Relaxed structures from a DFT study of Te on Se's site beside a vacancy of Se in the same plane in free-standing monolayer 2H-WSe2

They can include metastable forms and reference structures, such as a clean host or a free molecule. Learned potentials proposed many of the starting structures, and made any amorphous part.

A slab (Se70TeW36, charge -2), relaxed in HSE06:
107
Lattice="19.7233 0 0 -9.8616 17.0809 0 0 0 19" pbc="T T F"
Se -1.621 4.772 7.649
Se 13.11 1.878 7.825
Se 16.432 1.893 7.829
Se 14.765 4.749 7.793
Se 1.711 4.756 7.772
Se -3.295 7.538 7.836
Se 0.029 7.593 7.787
Se 3.318 7.617 7.836
Se -1.649 10.426 7.845
Se 3.294 1.889 7.852
Se 6.575 1.893 7.864
Se 9.845 1.891 7.857
Se 4.956 4.751 7.853
Se 8.226 4.752 7.87
Se 11.501 4.752 7.858
Se 6.594 7.606 7.875
Se 9.87 7.603 7.885
Se 13.151 7.597 7.872
Se -4.931 10.43 7.876
Se 1.651 10.446 7.852
Se 11.51 10.449 7.903
Se 4.945 10.46 7.881
Se 8.23 10.457 7.9
Se -6.584 13.292 7.906
Se -3.297 13.278 7.882
Se -0.007 13.278 7.869
Se 3.292 13.29 7.881
Se 6.582 13.305 7.9
Se 9.864 13.307 7.917
Se -4.945 16.129 7.893
Se -1.656 16.122 7.871
Se 1.631 16.119 7.864
Se 4.937 16.138 7.881
Se -8.238 16.161 7.908
Se 8.22 16.16 7.913
Se -0.073 1.969 7.977
W 0.007 5.628 9.343
W 16.482 5.507 9.418
W 6.574 0.001 9.535
W 13.131 0.003 9.518
W 16.422 0.034 9.545
W 4.933 2.847 9.516
W 8.215 2.847 9.524
W 11.494 2.843 9.508
W 14.752 2.839 9.466
W 1.711 2.929 9.501
W 17.856 3.091 9.489
W 3.298 5.719 9.485
W 6.582 5.7 9.527
W 9.87 5.694 9.533
W 13.162 5.685 9.51
W -4.916 8.517 9.515
W -1.621 8.497 9.465
W 1.651 8.531 9.485
W 8.227 8.548 9.548
W 11.517 8.538 9.548
W 4.942 8.553 9.526
W -3.28 11.367 9.53
W -0.005 11.369 9.515
W 3.281 11.387 9.534
W -1.647 14.225 9.534
W 1.635 14.228 9.532
W 4.925 14.246 9.55
W -0.01 17.075 9.523
W 3.283 0.019 9.554
W 19.708 0.015 9.577
W -6.559 11.383 9.558
W 6.578 11.402 9.555
W 9.869 11.398 9.567
W -4.929 14.231 9.554
W -8.214 14.259 9.572
W 8.21 14.257 9.569
Se 1.592 4.812 11.135
Se -3.224 7.433 11.094
Se -0.024 7.463 11.088
Se 3.289 1.936 11.192
Se 6.571 1.907 11.186
Se 9.86 1.898 11.179
Se 13.138 1.908 11.161
Se 16.368 1.997 11.193
Se 8.221 4.744 11.188
Se 11.528 4.736 11.178
Se 14.858 4.702 11.157
Se 4.915 4.756 11.17
Se 3.281 7.597 11.162
Se 6.573 7.593 11.194
Se 9.872 7.585 11.203
Se 13.181 7.57 11.186
Se -4.901 10.399 11.199
Se -1.635 10.37 11.16
Se 1.626 10.403 11.176
Se 4.923 10.441 11.198
Se 8.219 10.443 11.216
Se 11.52 10.433 11.216
Se -6.566 13.285 11.22
Se -3.278 13.263 11.199
Se -0.006 13.261 11.186
Se 3.275 13.283 11.198
Se 6.563 13.3 11.219
Se 9.861 13.303 11.227
Se -4.928 16.141 11.205
Se -1.645 16.127 11.191
Se 1.634 16.131 11.185
Se -8.219 16.169 11.234
Se 4.913 16.161 11.198
Se 8.193 16.168 11.226
Te -0.108 2.113 11.351

A slab (Se70TeW36), relaxed in rev-vdW-DF2:
107
Lattice="19.8263 0 0 -9.9132 17.1701 0 0 0 19" pbc="T T F"
Se -1.647 4.77 7.602
Se 3.295 1.91 7.822
Se 6.605 1.911 7.819
Se 9.909 1.912 7.811
Se 13.213 1.908 7.789
Se 16.554 1.911 7.785
Se 1.638 4.793 7.781
Se 4.956 4.777 7.811
Se 8.262 4.778 7.821
Se 11.569 4.78 7.806
Se 14.886 4.795 7.758
Se -3.317 7.607 7.76
Se 0.012 7.603 7.766
Se 3.309 7.643 7.805
Se 6.612 7.639 7.826
Se 9.914 7.638 7.827
Se 13.214 7.638 7.808
Se -4.962 10.489 7.815
Se -1.655 10.492 7.795
Se 1.653 10.489 7.812
Se 4.959 10.5 7.828
Se 8.263 10.5 7.837
Se 11.563 10.499 7.834
Se -6.617 13.358 7.839
Se -3.313 13.356 7.822
Se -0.002 13.354 7.816
Se 3.307 13.355 7.826
Se 6.61 13.359 7.837
Se 9.913 13.361 7.844
Se -8.277 16.228 7.848
Se -4.97 16.22 7.833
Se -1.659 16.217 7.819
Se 1.651 16.215 7.814
Se 4.965 16.219 7.82
Se 8.265 16.221 7.84
Se -0.035 1.92 7.851
W 14.887 2.884 9.438
W -1.684 3.029 9.422
W -3.194 5.66 9.38
W -0.113 5.663 9.392
W -1.654 8.546 9.44
W 3.295 0.012 9.518
W 6.606 0.004 9.502
W 9.913 0.004 9.493
W 13.221 0.011 9.487
W 16.525 0.018 9.5
W 19.807 0.007 9.536
W 1.639 2.903 9.484
W 4.951 2.873 9.495
W 8.262 2.867 9.496
W 11.574 2.869 9.481
W 3.292 5.74 9.478
W 6.604 5.727 9.501
W 9.923 5.725 9.5
W 13.243 5.727 9.475
W -4.944 8.563 9.479
W 1.639 8.566 9.479
W 4.952 8.588 9.502
W 8.262 8.588 9.512
W 11.573 8.584 9.505
W -6.602 11.441 9.512
W -3.303 11.434 9.49
W -0.005 11.434 9.488
W 3.296 11.442 9.504
W 6.606 11.45 9.516
W 9.914 11.449 9.521
W -8.264 14.317 9.525
W -4.958 14.309 9.511
W -1.654 14.306 9.498
W 1.649 14.309 9.499
W 4.954 14.318 9.51
W 8.256 14.313 9.521
Se 13.245 1.935 11.147
Se 16.532 2.003 11.127
Se 1.565 4.82 11.126
Se 14.981 4.777 11.109
Se -3.25 7.527 11.112
Se -0.058 7.536 11.116
Se -1.653 10.444 11.149
Se 3.294 1.94 11.176
Se 6.606 1.918 11.177
Se 9.924 1.916 11.169
Se 4.933 4.78 11.174
Se 8.264 4.773 11.179
Se 11.598 4.771 11.166
Se 3.287 7.631 11.172
Se 6.603 7.631 11.186
Se 9.921 7.628 11.187
Se 13.241 7.618 11.171
Se -4.937 10.462 11.175
Se 1.632 10.467 11.172
Se 4.946 10.491 11.189
Se 8.259 10.492 11.198
Se 11.574 10.486 11.194
Se -6.604 13.35 11.196
Se -3.3 13.34 11.179
Se -0.004 13.342 11.174
Se 3.296 13.355 11.184
Se 6.598 13.359 11.197
Se 9.91 13.358 11.204
Se -8.264 16.23 11.208
Se -4.956 16.223 11.189
Se -1.65 16.218 11.178
Se 1.656 16.226 11.172
Se 4.953 16.243 11.181
Se 8.236 16.223 11.203
Te -0.079 2.046 11.398

A slab (Se70TeW36, charge -1, net moment 1 μB), relaxed in rev-vdW-DF2:
107
Lattice="19.8263 0 0 -9.9132 17.1701 0 0 0 19" pbc="T T F"
Se -1.632 4.787 7.612
Se 0.018 7.631 7.75
Se 3.295 1.906 7.826
Se 6.604 1.907 7.823
Se 9.902 1.907 7.814
Se 13.197 1.898 7.787
Se 16.541 1.913 7.795
Se 1.678 4.781 7.755
Se 4.968 4.775 7.811
Se 8.265 4.776 7.825
Se 11.565 4.778 7.812
Se 14.865 4.783 7.755
Se -3.312 7.591 7.784
Se 3.319 7.649 7.799
Se 6.619 7.642 7.829
Se 9.918 7.64 7.835
Se 13.218 7.637 7.82
Se -4.958 10.486 7.828
Se -1.658 10.486 7.805
Se 1.655 10.498 7.812
Se 4.964 10.508 7.832
Se 8.268 10.506 7.847
Se 11.568 10.501 7.849
Se -3.315 13.353 7.834
Se -0.006 13.352 7.823
Se 3.307 13.36 7.834
Se 6.613 13.367 7.847
Se -4.971 16.217 7.845
Se -1.663 16.213 7.827
Se 1.644 16.21 7.82
Se 4.964 16.223 7.829
Se -0.052 1.943 7.892
Se -6.617 13.36 7.855
Se 9.914 13.369 7.861
Se -8.278 16.237 7.861
Se 8.264 16.233 7.858
W 14.857 2.873 9.444
W 16.597 5.588 9.393
W -0.04 5.679 9.358
W -1.641 8.543 9.446
W 3.298 0.014 9.529
W 6.605 0.003 9.511
W 9.908 0 9.499
W 13.21 0.008 9.493
W 16.515 0.027 9.513
W 19.809 0.012 9.549
W 1.663 2.92 9.488
W 4.954 2.87 9.497
W 8.259 2.865 9.5
W 11.564 2.863 9.485
W -1.762 3.069 9.451
W 3.303 5.741 9.469
W 6.609 5.728 9.503
W 9.922 5.724 9.506
W 13.239 5.718 9.482
W -4.942 8.561 9.489
W 1.647 8.573 9.47
W 4.958 8.592 9.501
W 8.266 8.59 9.518
W 11.574 8.582 9.516
W -6.597 11.44 9.526
W -3.301 11.433 9.503
W -0.005 11.434 9.493
W 3.297 11.446 9.508
W 6.608 11.456 9.524
W 9.917 11.454 9.534
W -8.261 14.325 9.541
W -4.957 14.308 9.525
W -1.656 14.304 9.508
W 1.645 14.307 9.506
W 4.952 14.322 9.519
W 8.254 14.322 9.535
Se 1.584 4.83 11.13
Se 14.956 4.75 11.138
Se -3.246 7.492 11.104
Se -0.037 7.528 11.108
Se 3.296 1.944 11.184
Se 6.604 1.919 11.183
Se 9.917 1.913 11.174
Se 13.225 1.926 11.155
Se 16.496 2.008 11.156
Se 4.936 4.783 11.172
Se 8.263 4.772 11.182
Se 11.592 4.766 11.171
Se 3.291 7.633 11.163
Se 6.604 7.632 11.188
Se 9.922 7.626 11.194
Se 13.245 7.612 11.178
Se -1.649 10.436 11.156
Se -4.931 10.456 11.189
Se 1.635 10.464 11.173
Se 4.947 10.492 11.192
Se 8.259 10.494 11.205
Se 11.576 10.486 11.205
Se -3.298 13.338 11.192
Se -0.005 13.338 11.182
Se -6.602 13.351 11.209
Se 3.294 13.355 11.19
Se 6.597 13.364 11.207
Se 9.91 13.365 11.215
Se -8.263 16.241 11.223
Se -4.955 16.224 11.201
Se -1.652 16.216 11.185
Se 1.649 16.222 11.179
Se 4.946 16.245 11.19
Se 8.234 16.237 11.215
Te -0.097 2.076 11.388

A slab (Se70TeW36, charge -2), relaxed in rev-vdW-DF2:
107
Lattice="19.8263 0 0 -9.9132 17.1701 0 0 0 19" pbc="T T F"
Se -1.625 4.793 7.621
Se 3.302 1.901 7.835
Se 6.604 1.906 7.846
Se 9.896 1.903 7.839
Se 13.181 1.891 7.807
Se 16.515 1.902 7.81
Se 1.703 4.785 7.764
Se 4.975 4.776 7.832
Se 11.563 4.775 7.838
Se 14.848 4.771 7.779
Se -3.31 7.573 7.824
Se 0.029 7.636 7.767
Se 3.33 7.656 7.815
Se -1.659 10.485 7.824
Se 1.658 10.502 7.832
Se -0.008 13.351 7.847
Se 1.638 16.206 7.844
Se 8.266 4.778 7.852
Se 6.624 7.645 7.856
Se 9.922 7.641 7.866
Se 13.223 7.634 7.854
Se -4.955 10.486 7.853
Se 4.968 10.513 7.86
Se 8.271 10.51 7.879
Se 11.571 10.503 7.883
Se -6.618 13.361 7.884
Se -3.316 13.351 7.86
Se 3.307 13.36 7.862
Se 6.614 13.373 7.878
Se 9.915 13.376 7.896
Se -8.279 16.245 7.885
Se -4.972 16.216 7.872
Se -1.666 16.21 7.851
Se 4.958 16.223 7.857
Se 8.261 16.245 7.892
Se -0.074 1.972 7.956
W 16.586 5.525 9.427
W -0.015 5.675 9.352
W 6.605 0.003 9.535
W 13.2 0.005 9.519
W 16.501 0.032 9.543
W 1.706 2.941 9.505
W 4.952 2.865 9.518
W 8.256 2.863 9.525
W 11.555 2.858 9.51
W 14.831 2.854 9.471
W 17.957 3.103 9.489
W 3.312 5.749 9.487
W 6.61 5.729 9.528
W 9.923 5.722 9.534
W 13.233 5.71 9.511
W -1.625 8.547 9.465
W -4.938 8.566 9.515
W 1.656 8.578 9.487
W 4.963 8.597 9.526
W 8.268 8.592 9.547
W 11.579 8.581 9.547
W -3.299 11.431 9.529
W -0.007 11.433 9.515
W 3.295 11.445 9.534
W -1.658 14.303 9.532
W 1.642 14.304 9.531
W 4.949 14.323 9.548
W -0.011 17.167 9.523
W 3.299 0.019 9.554
W 19.815 0.014 9.576
W -6.59 11.443 9.556
W 6.61 11.46 9.553
W 9.92 11.457 9.565
W -8.256 14.334 9.57
W -4.956 14.307 9.552
W 8.252 14.331 9.566
Se -3.236 7.471 11.113
Se -0.029 7.514 11.118
Se 3.3 1.946 11.214
Se 6.601 1.919 11.206
Se 9.909 1.909 11.2
Se 13.207 1.918 11.186
Se 16.457 2 11.212
Se 14.937 4.729 11.18
Se 1.589 4.841 11.15
Se 4.936 4.781 11.194
Se 8.261 4.771 11.207
Se 11.588 4.76 11.201
Se 3.295 7.637 11.183
Se 6.605 7.633 11.214
Se 9.924 7.625 11.222
Se 13.254 7.608 11.204
Se -1.646 10.43 11.18
Se -4.925 10.456 11.22
Se 1.632 10.462 11.197
Se 4.947 10.496 11.218
Se 8.261 10.497 11.234
Se 11.581 10.487 11.233
Se -3.297 13.336 11.218
Se -0.008 13.333 11.206
Se -6.6 13.354 11.238
Se 3.291 13.353 11.216
Se 6.596 13.37 11.236
Se 9.912 13.372 11.243
Se -4.955 16.226 11.226
Se -1.656 16.214 11.21
Se 1.641 16.217 11.205
Se 4.936 16.245 11.219
Se 8.233 16.252 11.242
Se -8.261 16.251 11.254
Te -0.115 2.115 11.379
